When the etch step (*Si)SiCl3 + HCl(g) → *SiH + SiCl4(g) (HCl breaking the last Si-Si back bond; once the site has reacted with 2 Cl2; Ge in place of one of the site's Si neighbours) on Si(100)-(2×1), with one Cl on each dimer atom (1.18 nm² cell) is calculated with RPBE//r2SCAN+rVV10 (remark: not checked against measurements; includes the strain of a crowded layer; other bonds change too), the reaction energy ΔE = E(separated products) − E(separated reactants) is -4.30 eV, the reaction energy to the adsorbed products, referenced to the separated reactants, excluding desorption is -4.11 eV and the desorption energy of the volatile product is -0.20 eV.